First-principles data

iridium(001)/carbon(001) (diamond type) was studied in r²SCAN+rVV10 (remark: this method failed its lab check), where its interfacial work of separation equals 4.39 J/m², its min(W$_{sep}$, 2γ_metal) equals 4.39 J/m² and its contact angle equals 76 degrees.
a germanium monosulfide (001) (Pnma)/CdZnTe$_2$(100) (P$\bar{4}$m2) [zincblende (110)] stack was studied in r²SCAN+rVV10, where its interfacial work of separation equals 0.21 J/m², its shortest interfacial contact distance equals 2.78 Å and its interface dipole equals -0.12 eV.
Within r²SCAN+rVV10, a Ca$_2$Ga$_2$O$_5$(010) (Ima2)/zirconia(110) (Pca2$_1$) stack is found to have an interfacial work of separation of 2.01 J/m², a shortest interfacial contact distance of 1.88 Å and an interface dipole of 0.47 eV.
a calcium iodide (0001) (P$\bar{3}$m1)/RbPrSe$_2$(0001) (R$\bar{3}$m) stack was studied in r²SCAN+rVV10, where its interfacial work of separation equals 0.15 J/m², its shortest interfacial contact distance equals 3.87 Å and its interface dipole equals 0.74 eV.
a stack of two TaTe$_2$ monolayers was studied in r²SCAN+rVV10 (remark: this method failed a lab check: work of separation), where its work of adhesion equals 0.451 J/m².
a Ba$_3$Nb$_2$O$_8$(0001) (R$\bar{3}$m)/6H silicon carbide (0001)B stack was studied in r²SCAN+rVV10, where its interfacial work of separation equals 1.89 J/m² and its shortest interfacial contact distance equals 1.66 Å.
Cmcm Y3Ge4(001) on Fm-3m GeTe(100) was studied in r²SCAN+rVV10 (remark: this method failed a lab check: work of separation), where its interfacial work of separation equals 1.23 J/m².
a nickel arsenide (10$\bar{1}$0) (P6$_3$/mmc)/Mg$_4$Nb$_2$O$_9$(0001) (P$\bar{3}$c1) stack was studied in r²SCAN+rVV10 (remark: this method failed a lab check: work of separation), where its interfacial work of separation equals 0.44 J/m².
Within r²SCAN+rVV10, a cadmium sulfide (100) (F$\bar{4}$3m)/Mg$_2$NF(001) (I4$_1$/amd) stack is found to have an interfacial work of separation of 1.10 J/m², a shortest interfacial contact distance of 2.25 Å and an interface dipole of 0.72 eV.
Within r²SCAN+rVV10, a palladium silicide (11$\bar{2}$1) (P$\bar{6}$2m)/tellurium(10$\bar{1}$0) (P3$_1$21) stack (remark: this method failed a lab check: work of separation) is found to have an interfacial work of separation of 1.04 J/m².
Within r²SCAN+rVV10, a magnesium germanium phosphide (100) (I$\bar{4}$2d)/gallium nitride (11$\bar{2}$0) (P6$_3$mc) stack is found to have an interfacial work of separation of 1.63 J/m², a shortest interfacial contact distance of 1.77 Å and an interface dipole of 1.18 eV.
Within r²SCAN+rVV10, P213 FeSi(100) on Pbcn Rh2S3(100) is found to have an interfacial work of separation of 2.52 J/m², a shortest interfacial contact distance of 2.09 Å and an interface dipole of -0.55 eV.